When orthorhombic silver selenide (No. 62) is calculated with r2SCAN with spin–orbit coupling, the valence-band spin splitting Δ_v is 0.00 meV, the spin-splitting parameter α of the valence band is 0.00 eV Å, the conduction-band spin splitting is 0.00 meV and the conduction-band spin-splitting coefficient α is 0.00 eV Å. We ran r2SCAN with spin–orbit coupling on K2PdH2F8 (P21/c) and found that its valence-band spin splitting Δ_v is 0.00 meV, its spin-splitting parameter α of the valence band is 0.00 eV Å, its conduction-band spin splitting is 0.00 meV and its conduction-band spin-splitting coefficient α is 0.00 eV Å. We ran r2SCAN with spin–orbit coupling on rhombohedral Ba₄CaTe₅ (No. 166) and found that its valence-band spin splitting Δ_v is 0.00 meV, its spin-splitting parameter α of the valence band is 0.00 eV Å, its conduction-band spin splitting is 0.00 meV and its conduction-band spin-splitting coefficient α is 0.00 eV Å. When orthorhombic Li₂SrPH (No. 63) is calculated with r2SCAN with spin–orbit coupling, the valence-band spin splitting Δ_v is 0.00 meV, the spin-splitting parameter α of the valence band is 0.00 eV Å, the conduction-band spin splitting is 0.00 meV and the conduction-band spin-splitting coefficient α is 0.00 eV Å. When monoclinic KZrS₂F (No. 11) is calculated with r2SCAN with spin–orbit coupling, the valence-band spin splitting Δ_v is 0.00 meV, the spin-splitting parameter α of the valence band is 0.00 eV Å, the conduction-band spin splitting is 0.00 meV and the conduction-band spin-splitting coefficient α is 0.00 eV Å. When Ba3Al10GeO20 (C2/m) is calculated with r2SCAN with spin–orbit coupling, the valence-band spin splitting Δ_v is 0.00 meV, the spin-splitting parameter α of the valence band is 0.00 eV Å, the conduction-band spin splitting is 0.00 meV and the conduction-band spin-splitting coefficient α is 0.00 eV Å. When rhombohedral Cs₄SrSn₃Se₉ (No. 146) is calculated with r2SCAN with spin–orbit coupling, the valence-band spin splitting Δ_v is 23 meV, the spin-splitting parameter α of the valence band is 0.05 eV Å, the conduction-band spin splitting is 0.00 meV and the conduction-band spin-splitting coefficient α is 0.08 eV Å. When triclinic C₂₆H₁₆F₈P₂ (No. 2) is calculated with r2SCAN with spin–orbit coupling, the valence-band spin splitting Δ_v is 0.00 meV, the spin-splitting parameter α of the valence band is 0.00 eV Å, the conduction-band spin splitting is 0.00 meV and the conduction-band spin-splitting coefficient α is 0.00 eV Å. We ran r2SCAN with spin–orbit coupling on rhombohedral MgTiN₂ (No. 166) and found that its valence-band spin splitting Δ_v is 0.00 meV, its spin-splitting parameter α of the valence band is 0.00 eV Å, its conduction-band spin splitting is 0.00 meV and its conduction-band spin-splitting coefficient α is 0.00 eV Å. We ran r2SCAN with spin–orbit coupling on monoclinic C₆H₁₄Cl₂N₂O₂Pt (No. 7) and found that its valence-band spin splitting Δ_v is 10 meV, its conduction-band spin splitting is 14 meV and its conduction-band spin-splitting coefficient α is 0.13 eV Å. When monoclinic Rb₄P₂Se₉ (No. 15) is calculated with r2SCAN with spin–orbit coupling, the valence-band spin splitting Δ_v is 0.00 meV, the spin-splitting parameter α of the valence band is 0.00 eV Å, the conduction-band spin splitting is 0.00 meV and the conduction-band spin-splitting coefficient α is 0.00 eV Å. We ran r2SCAN with spin–orbit coupling on monoclinic C₁₀H₁₀K₂O₈S₂ (No. 14) and found that its valence-band spin splitting Δ_v is 0.00 meV, its spin-splitting parameter α of the valence band is 0.00 eV Å, its conduction-band spin splitting is 0.00 meV and its conduction-band spin-splitting coefficient α is 0.00 eV Å.